Calculations on Bi4Te4SO [P2/m] with SCAN+rVV10 yield a mean atomic volume of 29.5 Å3/atom.

With r2SCAN+rVV10, we obtain for tetragonal nickel copper telluride (NiCuTe) [P4/nmm] a D(E) averaged from about 0.2 eV below to about 0.2 eV above EF of 0.462 states/eV per atom.

With LDA, we obtain for the rhombohedral intermetallic Ba2IrNiZn6 (11-20) surface [R-3m] (t_film = 13.2 Å) a D(E) averaged from about 0.2 eV below to about 0.2 eV above EF of 0.407 states/eV per atom.

With BLYP, we obtain for rhombohedral potassium palladium arsenide (K4PdAs2) [R-3m] a D(E) averaged from about 0.2 eV below to about 0.2 eV above EF of 0.880 states/eV per atom.

Calculations on monoclinic Bi2Sb4S4Te5 [Cm] with r2SCAN+D3(BJ) (remark: doubtful: the gap is so narrow that the bands may be inverted) yield an orientationally averaged effective hole mass (harmonic average) of 0.165 m_0.

Calculations on Y4AuAg3 [P4/mmm] with r²SCAN yield an a-axis lattice constant of 3.619 Å and a unit-cell parameter c of 14.42 Å.

Calculations on W substituting for Ga in L12 Fe3Ga [Pm-3m] (1 in 8) with PBEsol yield a ΔE_sub of 1.20 eV.

With OFR2, we obtain for an I_{Se} center (site 2 of 4) in monoclinic tantalum ruthenium selenide (Ta3RuSe8) [Cm] (substitution level 1/16) (remark: doubtful: it includes the strain energy of another functional's geometry) a ΔE_sub of 0.17 eV.